Simulation summary

| Crystal | Space group | System | Functional | Remark | Result |
|---|---|---|---|---|---|
| reaction of MoCl<sub>2</sub>I<sub>2</sub> with HI to form MoClI<sub>3</sub> and HCl in the gas phase | - | - | transition-state theory with Eckart tunneling on CCSD(T)//ωB97X-D3(BJ) | the same calculation in ωB97M-V missed its lab check on rates; part of the path wasn't followed, so the barrier may be higher; its basis overbinds saddles with such heavy atoms, so the barrier is probably too low | log10 of the rate constant in cm³ molecule⁻¹ s⁻¹ (100 °C, high-pressure limit) -18.8; log10 of the rate constant in cm³ molecule⁻¹ s⁻¹ (200 °C, high-pressure limit) -17.7; log10 of the rate constant in cm³ molecule⁻¹ s⁻¹ (300 °C, high-pressure limit) -16.9; log10 of the rate constant in cm³ molecule⁻¹ s⁻¹ (400 °C, high-pressure limit) -16.3 |
| hydrogen segregated at the Cu(111)∥N-terminated wz-AlN(000-1) coincidence interface | - | one solute atom per 0.72 nm², matched at 13:9 surface cells, rotated by 13.9°, AlN strained by -2.2% and -2.2% | RPBE | the same calculation in r2SCAN missed its lab check; an idealized interface, with no sites tried inside the AlN; the cell's two interfaces act on each other across the thin layer; the fracture surfaces are metastable; the conductor would break within itself first; includes a transfer of charge that parted faces wouldn't have | Rice-Wang change in the work of separation per solute atom (negative if embrittling) (solute on the AlN fracture surface) -1.71 eV |
| AlRu | Pm-3m, cubic | kink in a ledge lying along [1-11] on the (110) surface plane, unreconstructed, from the vicinal (6 5 -2) surface with kinks 8.6 Å apart and terraces 8.0 Å wide, the sort of kink that has 0.5 more Al atoms than the crystal and its terraces would have, for the Al atom with 13 neighbours within 3.09 Å | DFT (PBEsol) | - | outward displacement from the bulk site (normal to the vicinal surface) 0.05 Å; mean change in its bond lengths from the bulk 0.0 % |
| initially bare monoclinic HfO2(-111), then modified (O replaced by 2 Br: 3.1 per nm²) | - | recoil ejection of HfBr from the surface, kick along the outward normal to the group HfBr as a whole with ligands that it shared with its neighbours, which has 4 Hf-O, 1 Hf-Br and 1 Br-Hf bonds to the surface and whose Hf lies 2.50 Å below the highest atom, 1.31 nm² cell at 0 K, one trajectory after a recoil of 27.44 eV, the departing fragment being the kicked atoms with any ligands that hung on them, less any that have broken away | r2SCAN molecular dynamics | - | rise of the departing fragment (at 13.03 fs) 0.58 Å; rise of the departing fragment (at 23.35 fs) 1.02 Å; rise of the departing fragment (at 36.22 fs) 1.52 Å; rise of the departing fragment (at 49.63 fs) 2.01 Å; rise of the departing fragment (at 65.52 fs) 2.54 Å; rise of the departing fragment (at 81.68 fs) 3.01 Å |
| H/Ge(110) | - | reaction Ga(CH3)3(g) + H* → Ga(CH3)2* + CH4(g) (exchange with a surface group; the two bonds swap partners) at a surface Ge atom, 1.36 nm² cell | RPBE//r2SCAN+rVV10 | not checked against measurements | activation barrier (from the adsorbed state) 1.16 eV; transition-state energy (relative to the separated reactants) 1.39 eV; reverse barrier (from the adsorbed products) 1.97 eV; overall barrier (largest rise from any state to a later one, desorption included) 1.39 eV |
| gaseous BMe2(Me-amd)⁻ | - | doublet, anion of: (N,N'-dimethylacetamidinato)dimethylborane | ωB97X-D3(BJ) | the ion is at best metastable | B-C distance (center to ligand) 1.634 Å; B-N distance (center to ligand) 1.595 Å; C-B-C angle 113 degrees; smallest C-B-N angle 114 degrees; largest C-B-N angle 115 degrees; N-B-N angle 83 degrees |
| F penetration into Ti<sub>5</sub>Si<sub>3</sub>(0001) (Si/Ti termination) | - | the most weakly bound atom of an adsorbed layer of 4.2 F atoms/nm² (2 per cell), with the others left on the surface, from its most stable site on the surface to that up to 2.15 Å deep | r2SCAN+rVV10 on rescaled rev-vdW-DF2 geometries | not checked against measurements; the slab may have a lower magnetic state; the saddle leads to a state with another adatom moved | overall barrier (without zero-point energy) 1.67 eV |
| amorphous In-Ga-Zn oxide (In:Ga:Zn = 3:2:1) | - | O atom (bonded to 1 In, 1 Ga and 2 Zn; 3.15 Å from the defect) at an O vacancy (charge 0; the missing O was bonded to 2 In, 1 Ga and 1 Zn; nearest metals Zn at 1.5 Å, Ga at 1.7 Å, In at 2.2 Å, In at 2.7 Å and In at 3.2 Å) | HSE06 on r2SCAN geometries | such values missed their lab check; a learned potential made the glass; the sign means little, as η is near 1 | quadrupole coupling C_Q of ¹⁷O -1.44 MHz |
| substitutionally Si-doped MgZnO<sub>2</sub> (Pmc21), Si_Mg on 3.12% of the Mg sites, 6.6×10²⁰ cm⁻³ | - | ordered alloy, periodic array of neutral dopants, at the undoped r2SCAN lattice, no spin-orbit coupling | LAK on r2SCAN geometries | not checked against measurements | Fermi level above the conduction band edge (undoped host with as many electrons in jellium) 1.087 eV |
| MoO2(acac)2 adsorbed on Mo(321) precovered with 5.4 CO per nm² | - | 1.67 nm² cell, acac: acetylacetonate | optB88-vdW//rev-vdW-DF2 | the same calculation in rev-vdW-DF2 missed its lab check on clean surfaces | adsorption energy (negative if bound) -5.04 eV |
| low-density amorphous InGaZnO<sub>4</sub> (5.53 g/cm³) | - | H atom (of a hydroxyl; nearest O at 0.976 and 2.65 Å; its O has Ga at 2.01 Å (which has 5 O), Zn at 2.02 Å (5 O), Ga at 2.21 Å (5 O); H at 1.83 Å) at two interstitial H from a split H2 (charge 0; as one H on metal and a hydroxyl; the metals nearest to either H are Zn at 1.6 Å, Ga at 2.4 Å, Zn at 2.5 Å, Ga at 2.6 Å and Zn at 2.7 Å) | r2SCAN meta-GGA | such values missed their lab check, which had only other elements; a learned potential made the glass | quadrupole coupling C_Q of ²H 0.267 MHz; field-gradient asymmetry η 0.02 |
| B penetration into CoAl(110) (Al/Co termination) | - | 1.5 B atoms/nm², from its most stable site on the surface to that up to 2.15 Å deep | RPBE on rescaled rev-vdW-DF2 geometries | not checked against measurements | overall barrier (without zero-point energy) 1.49 eV |
| amorphous multicomponent oxide with In, Ga and Zn cations in a mole ratio of 1:4:1 | - | O atom (bonded to 2 In, 1 Ga and 1 Zn; 3.59 Å from the defect) at interstitial H (charge -1; as a hydroxyl; nearest metals Zn at 2.4 Å, Ga at 2.5 Å, In at 2.6 Å, Zn at 2.7 Å and Zn at 2.7 Å) | r2SCAN meta-GGA | not checked against measurements; a learned potential made the glass; it may ionize in a larger cell; metals trap two of the electrons, and in HSE06 such forms are almost never as stable as charge +1; without the cell's charged background, about 0.2 eV higher per unit of positive charge; with the core hole its sign may differ | initial-state O 1s binding-energy shift (relative to its element's mean in the defect-free film) -0.30 eV; initial-state O 1s binding-energy shift (relative to the same atom without the defect) -0.33 eV |
| Si | Fd-3m, cubic | Mn_Si at the 30° Shockley partial, Burgers vector 1/6⟨112⟩, line along ⟨110⟩, glide plane (111), core structure: glide set, with its core atoms paired along the line, one defect per 15.4 Å of line | HSE06 on r2SCAN geometries | the same calculation in r2SCAN missed its lab check | binding energy to the dislocation (positive if they attract, Fermi level at mid-gap, charge -1 at the core and 0 in the bulk) 1.12 eV; binding energy to the dislocation (positive if they attract, charge 0) 1.04 eV; binding energy to the dislocation (positive if they attract, charge -1) 1.16 eV |
| wurtzite AlN | P63mc | Zn on Al's site next to a vacancy of N, charge +1, spin 1/2, about Cs symmetry, nucleus: Al with 3 N at 1.84 to 1.85 Å, with the most spin, mean of 2 alike | DD-PBE0 on HSE06 geometries | the isotropic part lacks core polarization | isotropic ²⁷Al hyperfine coupling a 70.5 MHz; axial ²⁷Al hyperfine coupling b (A∥ = a + 2b) 13.9 MHz |
| NSc | Fm-3m, cubic | in shear on (111) along [11-2], other stresses relaxed | r2SCAN meta-GGA | this method missed its lab check; in r2SCAN an instability sets in before the peak | ideal shear strength (first peak of the true stress) 42.7 GPa; ratio of the ideal strength to the shear modulus 0.266 |
| reaction intermediate on the gas-phase addition pathway from CrO<sub>2</sub>Cl<sub>2</sub> and BCl<sub>3</sub> to CrO(BCl<sub>2</sub>O)Cl<sub>3</sub> | - | singlet, with both the old and the new bonds | ωB97X-D3(BJ) | - | B-Cl distance (bond that the reaction breaks) 2.05 Å; B-Cl Mayer bond order (bond that the reaction breaks) 0.62; Cr-Cl distance (bond that the reaction forms) 2.36 Å; Cr-Cl Mayer bond order (bond that the reaction forms) 0.82; B-O distance (bond that the reaction forms) 1.46 Å; B-O Mayer bond order (bond that the reaction forms) 0.89 |
| amorphous Ga-Zn oxide (Ga:Zn = 1:5) | - | O atom (bonded to 1 Ga and 3 Zn; 2.76 Å from the defect) at interstitial H (charge -1; as a hydroxyl; nearest metals Zn at 2.3 Å, Zn at 2.3 Å, Zn at 2.4 Å, Zn at 2.6 Å and Zn at 2.9 Å) | HSE06 on r2SCAN geometries | such values missed their lab check; a learned potential made the glass; it may ionize in a larger cell; metals trap two of the electrons, and in HSE06 such forms are almost never as stable as charge +1; includes a lasting rearrangement of the glass | quadrupole coupling C_Q of ¹⁷O -3.58 MHz |
| AlAs | F-43m, cubic | Si substituting for Al at the As core of a 30° Shockley partial, Burgers vector 1/6⟨112⟩, line along ⟨110⟩, glide plane (111), core structure: glide set, with its core atoms paired along the line, one defect per 16.1 Å of line | r2SCAN meta-GGA | this method missed its lab check in Si; includes the potential of a charged line, which depends on the cell | binding energy to the dislocation (positive if they attract, Fermi level 0.69 eV above the valence band) 0.07 eV; binding energy to the dislocation (positive if they attract, Fermi level 1.05 eV above the valence band) 0.65 eV |
| a-InZnO (In:Zn = 1:3) | - | Zn atom (bonded to 4 O; 3.09 Å from the defect) at an O vacancy with one H 4.1 Å away (charge -1; as H on metal; the missing O was bonded to 1 In and 3 Zn; the metals nearest to the vacant site are In at 1.4 Å, Zn at 1.8 Å, Zn at 2.1 Å, Zn at 2.7 Å and Zn at 3.3 Å) | LAK on r2SCAN geometries | such values missed their lab check; a learned potential made the glass; it may ionize in a larger cell; metals trap two of the electrons, and in HSE06 such forms are almost never as stable as charge +1 | quadrupole coupling C_Q of ⁶⁷Zn -26.1 MHz |
| aqueous cleavage of the Zn-O bond of Zn(OH)(H2O)2-OZn(OH)(H2O)2 (a cluster model of an oxide of In, Ga, Zn or Sn, such as IGZO or ITO) by water (helped by NH3) | - | 3 further explicit waters, etchant at 1 mol/L, hydrolysis | PBE0-D3(BJ)/SMD//B3LYP-D4 | this method missed its lab check; the change with temperature is unreliable; the metal has fewer neighbors than in many solids, so may react far more easily than its film; the metal may hold too few waters; ωB97M-V's barriers on metals are below measured ones; forms with a further bridge, which can be much lower, were left out | log10 of the Eyring rate per bond in s⁻¹ (80 °C, 1 mol/L of etchant) 3.4 |
| gas-phase dissociation PtCl2(cod)⁻ → PtCl(cod) + Cl⁻ | - | cod: 1,5-cyclooctadiene | ωB97M-V//ωB97X-D3(BJ) | not checked against measurements | dissociation energy at 0 K 1.26 eV |
| diffusion of the pair of substitutional B and a vacancy on Si sites along the (112)[1-10] symmetric tilt grain boundary in C11b WSi2 | - | - | r2SCAN meta-GGA | not checked against measurements; a lower path may exist | migration barrier (along [11-1]) 2.73 eV; migration barrier in the easiest direction minus the bulk's 2.04 eV; migration barrier in the easiest direction minus the bulk's, plus the segregation energy -1.08 eV |
| HfZrO4 | Pc | Mg on Hf's site next to a vacancy of O, on the O site with 2 Hf + 1 Zr neighbours at a mean 2.11 Å, net spin 0 μB at charge +2 and 1 μB at charge +1 | HISS | a lower electronic state was found; one charge is never the lowest (negative U); one vibration describes it poorly; such values missed their lab check | Huang Rhys factor (charge +2, from the geometry of charge +1) 51; effective phonon energy (charge +2, along the +2/+1 configuration coordinate) 70 meV; Huang Rhys factor (charge +1, from the geometry of charge +2) 140; effective phonon energy (charge +1, along the +2/+1 configuration coordinate) 30 meV |